{"compound": "La substituting for Zr in a stack of amorphous ZrO2 sandwiched between TiN(001) electrodes, with 5.2 nm⁻² of excess O", "system": "in a-ZrO2, 8.9 Å from the outermost atomic plane of the electrode at interface 1, coordinated by 6 O, 8.6×10¹³ cm⁻²", "method": "LAK", "remark": "one site in one model; includes a wider rearrangement of the stack; not checked against measurements", "formation energy at the electrode's Fermi level (against double hcp La and hcp Zr) [eV]": 0.66}
{"compound": "otherwise H-covered Si(001) with a (2×1) reconstruction", "system": "reaction PH2C(CH3)3(g) → PHC(CH3)3* + H* (dissociative adsorption) at neighbouring atoms of two dimers in one row (bare Si and bare Si), 2.36 nm² surface cell", "method": "ωB97M-V//r²SCAN+rVV10", "remark": "r2SCAN+rVV10 missed its lab check on barriers", "activation barrier (from the adsorbed state) [eV]": 0.46, "transition-state energy (relative to the separated reactants) [eV]": -1.36, "reverse barrier [eV]": 1.73}
{"compound": "beta-Ga2O3", "space_group": "C2/m", "system": "Hg on Ga's site, on the Ga site with 6 O neighbours at a mean 2.00 Å, net spin 1 μB at charge 0 and 0 μB at charge -1", "method": "DFT-r2SCAN", "mass-weighted displacement ΔQ between the charge states (0/-1) [amu^½ Å]": 2.93, "largest displacement of an atom between the charge states (0/-1) [Å]": 0.16}
{"compound": "tetragonal perovskite BTO", "system": "Rh dopant on a Ti site (Rh_Ti)", "method": "DFT-HSE06", "remark": "the perfect host is probably unstable at 0 K; a charge may not be stable", "lowest stable charge [e]": -3}
{"compound": "amorphous SiO2 with 4.1 OH per nm²", "system": "etch step (*O)3Si(OH) + H2O(g) + H2O(g) → (*O)2Si(OH)2 + *OH + H2O(g) (H2O breaking the Si-O back bond, with a second H2O as the proton's relay), at a site where one Si atom starts bonded to O at 1.59, O at 1.61, O at 1.64, O at 1.65 Å, 1.45 nm² cell", "method": "transition-state theory on r²SCAN+rVV10", "remark": "this method missed its lab check on barriers; a higher saddle may lie on the way; one patch of a glass that a learned potential made; one site of one small amorphous model; the surface is metastable, as it has a lower form", "log10 of the rate constant of crossing the barrier in s⁻¹ (from the adsorbed state, 25 °C)": -9.2, "log10 of the rate constant of crossing the barrier in s⁻¹ (from the adsorbed state, 250 °C)": -0.5, "log10 of the rate constant of crossing the barrier in s⁻¹ (from the adsorbed state, 600 °C)": 4.1}
{"compound": "O_3≡Si• defect near the SiO2/Si(001) interface (model 2)", "system": "2.6 Å into the amorphous SiO2 from interface 1, total charge 0, reaction: Si• + H2 → Si-H + H", "method": "DFT-r2SCAN", "remark": "one path at one site in one model; the same calculation in HSE06 missed its lab check", "energy of the transition state relative to the neutral dangling bond alone and H2 in the gas [eV]": 0.65, "reaction energy from separated reactants to separated products [eV]": 0.41}
{"compound": "H2S on OH-terminated hexagonal La2O3(0001) with 10.0 OH per square nanometre", "system": "coverage 0.83 per nm², reacted: split into SH (on La) and H (on O), 1 S-H bond opened", "method": "HSE06-D3//r²SCAN+rVV10", "remark": "not checked against measurements; one of several forms of this termination; the surface is metastable, as it has a lower form; other products may be lower", "reactive adsorption energy from the gas (negative if exothermic) [eV]": -1.47}
{"compound": "amorphous indium-gallium oxide (3:1 In:Ga)", "system": "Ga atom (bonded to 5 O at 1.92 to 2.10 Å), sample 4, generated by quenching, no defect introduced", "method": "LAK on r²SCAN geometries", "remark": "such values missed their lab check; a learned potential made the glass", "quadrupole coupling C_Q of ⁷¹Ga [MHz]": 12.2}